Calculated properties

Experimentally, the (110) surface of GaP (F-43m) has a surface energy of 0.94 J/m² ((110) face, fracture energy, fracture experiments). A (110)-oriented surface of gallium monophosphide (slab thickness = 9.6 Å) was studied in revPBE (remark: doubtful: it includes the strain energy of another functional's geometry), where its surface energy equals 0.7 J/m².
A (11$\bar{2}$0)-oriented surface of hexagonal IrPtAu$_{2}$ in P$\bar{6}$m2 (slab thickness = 6.9 Å) was studied in PBE (remark: doubtful: it includes the strain energy of another functional's geometry), where its surface energy equals 1.3 J/m².
The (110) surface of Al2MnCu in P4/mmm (7.9 Å film) was studied in WC (remark: doubtful: it includes the strain energy of another functional's geometry), where its surface energy equals 1.7 J/m².
Within EAM (force field), a (110)-oriented surface of Heusler TiNi$_{2}$Al (slab thickness = 8.3 Å) is found to have a surface energy of 1.4 J/m².
The (11-20) surface of wurtzite InN in P63mc (7.2 Å film) was studied in PBE+D3 (remark: doubtful: it includes the strain energy of another functional's geometry), where its surface energy equals 1.5 J/m².
Within PW91, a (11$\bar{2}$0)-oriented surface of rhombohedral ordered ZnSe$_{0.5}$Te$_{0.5}$ in R3m (slab thickness = 8.4 Å) (remark: doubtful: it includes the strain energy of another functional's geometry) is found to have a surface energy of 0.2 J/m².
The (11-20) surface of CuCrSe2 in R3m (3.6 Å film) was studied in LDA, where its surface energy equals 0.6 J/m².
Within PBEsol, a (001)-oriented surface of orthorhombic WMo$_{2}$ in Fmmm (slab thickness = 20.2 Å) is found to have a surface energy of 3.2 J/m².